Calculated properties

orthorhombic tungsten phosphide, Zr on the W site, sublattice concentration 1/16 by r2SCAN+rVV10 -> electronic density of states near the Fermi level (within about 0.4 eV) 0.433 states/eV per atom
V5Al2C3 (vanadium aluminum carbide) (R-3m, no. 166), neutral Al vacancy, supercell size: 40 atoms by HISS -> electronic density of states near the Fermi level (within about 0.4 eV) 0.401 states/eV per atom
La-Pt-Ni-Al compound La2Pt3NiAl4 (P-4m2, no. 115), neutral Pt self-interstitial, supercell size: 30 atoms by DFT-LDA -> electronic density of states near the Fermi level (within about 0.4 eV) 0.670 states/eV per atom
Au2Ag7InSn2 (P3m1), neutral In vacancy, 48-atom cell by r2SCAN+SOC -> electronic density of states near the Fermi level (within about 0.4 eV) 0.298 states/eV per atom
Ge2Si5C (Amm2, no. 38), O on the C site, sublattice concentration 1/4 by DFT-LDA -> electronic density of states near the Fermi level (within about 0.4 eV) 0.193 states/eV per atom
Ru-Ir compound RuIr3 (P6_3/mmc, no. 194) by AM05 -> electronic density of states near the Fermi level (within about 0.4 eV) 1.113 states/eV per atom
Ru-Rh-Pd compound RuRh5Pd2 (I4/mmm, no. 139), neutral Pd vacancy, supercell size: 32 atoms by DFT-LDA -> electronic density of states near the Fermi level (within about 0.4 eV) 1.337 states/eV per atom
Hf3C2Sb (P6_3/mmc, no. 194), neutral Sb-on-Hf antisite defect (3-fold site), supercell size: 48 atoms by r²SCAN -> electronic density of states near the Fermi level (within about 0.4 eV) 0.324 states/eV per atom
ZrTi3Pt4Si4 (Pm), V substituting for Ti (site 1 of 3), 1 in 6 by HSE -> electronic density of states near the Fermi level (within about 0.4 eV) 0.217 states/eV per atom, spin polarization P close to the Fermi level 12.54 %, M_tot per cell 0.751 μB, maximum local spin moment 2.085 μB
LaAu2Ge2 (I4/mmm), Cu substituting for Au, 1 in 10 by HSE -> electronic density of states near the Fermi level (within about 0.4 eV) 0.222 states/eV per atom
Sr-Hf-Cu-Al compound SrHfCu4Al2 (P-6m2, no. 187), neutral Sr self-interstitial, supercell size: 32 atoms by HISS -> electronic density of states near the Fermi level (within about 0.4 eV) 0.301 states/eV per atom
Zr5Pb3 (P63/mcm), neutral Pb-on-Zr antisite (5-fold site), 32-atom cell by r2SCAN+SOC -> electronic density of states near the Fermi level (within about 0.4 eV) 0.679 states/eV per atom
La-In-Ga compound La2InGa (P4/mmm, no. 123), Zn on the Ga site, sublattice concentration 1/8 by optPBE-vdW -> electronic density of states near the Fermi level (within about 0.4 eV) 0.782 states/eV per atom
La3Al4Sn2 (C2/m) by r²SCAN -> electronic density of states near the Fermi level (within about 0.4 eV) 0.360 states/eV per atom
Sc2CoSiGe (C2/m) by rev-vdW-DF2 -> electronic density of states near the Fermi level (within about 0.4 eV) 0.665 states/eV per atom
La2Pd3AgGe4 (P-4m2), neutral Ge-on-Pd antisite (5-fold site), 30-atom cell by HSE -> electronic density of states near the Fermi level (within about 0.4 eV) 0.350 states/eV per atom
Rh-Al compound Rh2Al5 (P6_3/mmc, no. 194), Zn on the Rh site (12-fold site), sublattice concentration 1/8 by HSE12 -> electronic density of states near the Fermi level (within about 0.4 eV) 0.196 states/eV per atom
TiSi2 (titanium disilicide) (P3_212, no. 153) by HSE12+SOC -> electronic density of states near the Fermi level (within about 0.4 eV) 0.287 states/eV per atom
Zr2Ir2NiCuAl2 (P-4m2, no. 115), Hf on the Zr site, 25% Hf doping by r²SCAN -> electronic density of states near the Fermi level (within about 0.4 eV) 0.597 states/eV per atom
Ta-Ti-W-Mo compound Ta2TiW3Mo10 (Pmmm, no. 47) by r²SCAN -> electronic density of states near the Fermi level (within about 0.4 eV) 0.470 states/eV per atom
V12Mo2SiGe (Fm-3) by r²SCAN -> electronic density of states near the Fermi level (within about 0.4 eV) 0.886 states/eV per atom, E_mix (ref. V6MoSi and V6MoGe, both Pm-3) -0.468 meV/atom
Sc2Pd2Ge3 (scandium palladium germanide) (P2_1/m, no. 11), neutral Ge-on-Pd antisite defect, supercell size: 28 atoms by HSE -> electronic density of states near the Fermi level (within about 0.4 eV) 0.328 states/eV per atom
HfTe3 (hafnium tritelluride) (P2_1/m, no. 11), Sn on the Hf site, 8.33% Sn doping by r2SCAN+rVV10 -> electronic density of states near the Fermi level (within about 0.4 eV) 0.354 states/eV per atom
Hf-Mo-Pd compound Hf3Mo2Pd (Cmmm, no. 65) by HSE -> electronic density of states near the Fermi level (within about 0.4 eV) 0.799 states/eV per atom
Cu2Sb-type MnAlGe (P4/nmm), In substituting for Al, 1 in 8 by r²SCAN -> electronic density of states near the Fermi level (within about 0.4 eV) 0.380 states/eV per atom, spin polarization P close to the Fermi level 23.87 %, M_tot per cell 19.39 μB, maximum local spin moment 2.810 μB
Mg-Sc-Zn-In compound MgScZnIn (F-43m, no. 216), Ag on the Mg site, sublattice concentration 1/8 by r²SCAN -> electronic density of states near the Fermi level (within about 0.4 eV) 0.343 states/eV per atom
Pd-Zn-Bi compound Pd12Zn3Bi (P4/mmm, no. 123) by r²SCAN -> electronic density of states near the Fermi level (within about 0.4 eV) 0.726 states/eV per atom
Sn5BiSe6 (C2/m), Al substituting for Sn (site 3 of 3), 1 in 20 by GGA-PBEsol (remark: doubtful: it relaxed to a cell whose proportions differ from the given one's by over 8%) -> electronic density of states near the Fermi level (within about 0.4 eV) 0.320 states/eV per atom
ZrNbV2Ge2 (zirconium niobium vanadium germanide) (P4mm, no. 99), Hf on the Nb site, sublattice concentration 1/4 by mBEEF -> electronic density of states near the Fermi level (within about 0.4 eV) 0.471 states/eV per atom
ScPd5Si (P4/mmm), neutral Sc interstitial, 28-atom cell by r2SCAN+SOC -> electronic density of states near the Fermi level (within about 0.4 eV) 0.172 states/eV per atom
Fe-Ni-Zn compound FeNiZn2 (P4mm, no. 99) by r2SCAN+rVV10 -> electronic density of states near the Fermi level (within about 0.4 eV) 0.451 states/eV per atom, spin polarization P close to the Fermi level -37.04 %, maximum local spin moment 2.941 μB
Ca5Ge3 (calcium germanide) (I4/mcm, no. 140), neutral Ca vacancy (4-fold site), supercell size: 32 atoms by HSE (remark: doubtful: the average over energy may be far from the value at the Fermi level itself, and can even change the other way) -> electronic density of states near the Fermi level (within about 0.4 eV) 0.464 states/eV per atom